[LDA on rescaled PBEsol geometries] RuAl(301) slab in Pm-3m, unreconstructed, vicinal to Al-ended (100), lowest-energy edge termination in PBEsol at midway chemical potentials, whose least coordinated atom is Al with 6 neighbours, with 0.5 more Al atoms per period than the crystal and its terraces would have (remark: not checked against measurements): E_surf (chemical potentials midway between the pure elements' limits) = 1.87 J/m2
[r2SCAN on r2SCAN+rVV10 geometries] free-standing ZrO₂ slab (parent phase: monoclinic P21/c, orientation: (010), cation layers: 6), -3% in-plane biaxial strain, unpassivated (remark: not checked against measurements): E_surf (mean of both faces, relative to the equally strained crystal) = 1.41 J/m2, energy above the unstrained bulk P21/c phase = 432.3 meV per cation, total energy of the uncleaved crystal at matching strain relative to that of undeformed monoclinic bulk (space group P21/c) = 63.2 meV per cation, absolute electrostatic potential energy difference between the vacuum regions on either side of the slab = 0.00 eV
[one-shot HSE06 on r2SCAN+rVV10 orbitals and geometries] unsupported w-AlN(10-10) film (P6_3mc, 6 cation layers), 2×1 slab model with a 31 Å² cross section, 2 NH₃ added to each of its two faces (remark: not checked against measurements): E_surf (mean of both faces, relative to the crystal and free NH3 at 0 K) = 0.08 J/m2, total energy referenced to the bulk P63mc wurtzite crystal and isolated NH₃ molecules (T = 0 K) = 13.1 meV per cation, energy of adsorption on the initially bare film, per NH₃ (negative when energetically favoured) = -2.197 eV
[one-shot HSE06 on r2SCAN+rVV10 orbitals and geometries] a free-standing (011) film of 8 cation layers cut from polar orthorhombic (Pca21) HfO2, polar axis c, at +3% biaxial strain, with 1 × (OH⁻ added on the positive face and H⁺ added on the negative face) per 39 Å² cell (remark: not checked against measurements): E_surf (mean of both faces, relative to the equally strained crystal and free H2O at 0 K) = 1.17 J/m2, energy relative to the bulk monoclinic (P21/c) phase without strain and free H2O at 0 K = 491.4 meV per cation, total energy of the uncleaved crystal at matching strain relative to that of undeformed monoclinic bulk (space group P21/c) = 132.1 meV per cation
[PBEsol on r2SCAN+rVV10 geometries] substrate-free Hf₀.₅Zr₀.₅O₂ film 6 cation layers thick, cut parallel to the (100) plane of the antipolar Pbca crystal, Miller indices referred to a 10.0 × 5.2 × 5.1 Å cell, alternating Hf and Zr planes, 2×1 supercell, clean surfaces (remark: not checked against measurements): E_surf (mean of both faces) = 1.69 J/m2, E − E(bulk monoclinic P21/c) = 508.0 meV per cation, parent bulk phase energy with the monoclinic (P21/c) bulk set to zero = 40.9 meV per cation, absolute electrostatic potential energy difference between the vacuum regions on either side of the slab = 0.00 eV
[optB88-vdW//rev-vdW-DF2] NiSi(201) slab in Pnma, outer planes as cut: Ni/Si/Ni/Ni at depths of 0.0/0.2/0.3/1.1 Å, axes: 5.2 × 3.4 × 5.6 Å (remark: not checked against measurements): E_surf (at mid-range chemical potentials) = 2.37 J/m2
[optB88-vdW//rev-vdW-DF2] RhSi(111) slab in Pnma, outer planes as cut: Si/Rh/Rh/Si at depths of 0.0/0.8/1.1/1.9 Å, axes: 5.6 × 3.1 × 6.4 Å (remark: not checked against measurements; the surface reconstructs far from this termination): E_surf = 2.10 J/m2
[LDA on rescaled PBEsol geometries] NiSi₂(110) slab, fluorite structure, unreconstructed, terrace ending in a whole Si-Ni-Si layer, vicinal to (111), third lowest-energy edge termination in PBEsol at midway chemical potentials, whose least coordinated atom is Si with 3 neighbours, with 1 more Si atom per period than the crystal and its terraces would have (remark: not checked against measurements): E_surf (chemical potentials midway between the pure elements' limits) = 2.24 J/m2